Computed values

| Formula | Space group | Case | Theory | Remark | Result |
|---|---|---|---|---|---|
| Zn$_3$Mo$_2$O$_9$ | P2$_1$/m | Bi-on-Mo substitution ($\mathrm{Bi_{Mo}}$) (site 2 of 2), on 1 of 4 sublattice sites | HSE06 hybrid DFT | - | computed widest gap near the Fermi level 1.968 eV; computed gap between filled and empty levels 0.662 eV; net spin moment of the cell 1 μB; largest spin moment on one atom 0.316 μB |
| BiGaSe$_3$(010) surface | P2$_1$/m | 7.8 Å thick layer | HSE06 hybrid DFT | doubtful: the cells may differ in a second way, such as a distortion that only some of them made, so their differences needn't come from the stated change | ionization potential 5.82 eV |
| BaFeCoP2 | I-4m2 | neutral Fe vacancy, 25-atom cell | r2SCAN meta-GGA | - | density of states within about 0.4 eV of the Fermi level 0.501 states/eV per atom |
| rutile magnesium fluoride | - | Bi-on-Mg substitution ($\mathrm{Bi_{Mg}}$), on 1 of 8 sublattice sites | revPBE0 | doubtful: differences from other cells or methods may come from unequal k-meshes, smearings or other settings | largest spin moment on one atom 0.465 μB |
| ordered In$_{0.2}$Al$_{0.8}$As$_{0.6}$Sb$_{0.4}$(100) surface | C2 | 4.7 Å thick layer | r2SCAN meta-GGA | - | electron affinity 4.75 eV |
| Sc$_3$In$_3$AlN$_7$ | R3m | - | HSE06 hybrid DFT | - | computed widest gap near the Fermi level 2.245 eV; computed gap between filled and empty levels 2.245 eV |
| CeIrGe$_3$(100) surface | I4mm | 8.7 Å thick layer | DFT (PBEsol) | - | density of states within about 0.2 eV of the Fermi level 1.817 states/eV per atom; spin polarisation near the Fermi level 70.75 %; largest spin moment on one atom 0.665 μB |
| Hg$_3$SSe$_2$ | Cm | Cd-on-Hg substitution ($\mathrm{Cd_{Hg}}$) (next to 1 S and 3 Se), on 1 of 18 sublattice sites | DFT-LDA | doubtful: it includes the strain energy of another functional's geometry | substitution energy -0.67 eV |
| Ca$_2$Pd$_3$AuSi$_4$ | P-4m2 | neutral vacancy on the Pd sublattice ($\mathrm{V_{Pd}}$) (site 1 of 3), cell size N$_{atoms}$ = 40 | HSE06 hybrid DFT | - | density of states within about 0.4 eV of the Fermi level 0.377 states/eV per atom |
| HfPd$_6$In | P4/mmm | neutral In antisite on the Pd site ($\mathrm{In_{Pd}}$) (next to 4 In and 8 Pd), 32-atom supercell, referenced to the pure elements | r²SCAN+SOC | - | formation energy -0.01 eV |
| Nb$_3$AlC | Cmcm | neutral Al antisite on the Nb site ($\mathrm{Al_{Nb}}$) (15-fold site), cell size N$_{atoms}$ = 30 | DFT (PBEsol) | - | density of states within about 0.4 eV of the Fermi level 0.477 states/eV per atom |
| RuSn$_2$ | I4/mcm | Au-on-Ru substitution ($\mathrm{Au_{Ru}}$), on 1 of 8 sublattice sites | mBEEF | - | density of states within about 0.4 eV of the Fermi level 0.523 states/eV per atom |